Simulation summary

Crystal	Symmetry	Case	Theory	Net spin on the atom (in its Voronoi cell) [electrons]
Si (silicon)	-	arsenic at an interstitial site (As_{i}), charge 0, spin 1/2, about Cs symmetry, nucleus: Si with 4 Si at 2.36 Å, 5.29 Å from the atom with the most spin, mean of 2 alike	PBEsol on HSE06 geometries	0.009
3C-SiC	F-43m	N on C's site next to a vacancy of C, 3C polytype, charge 0, spin 1/2, about Cs symmetry, nucleus: C with 4 Si at 1.87 to 2.02 Å, 3.43 Å from the atom with the most spin, mean of 2 alike	r2SCAN on HSE06 geometries	0.051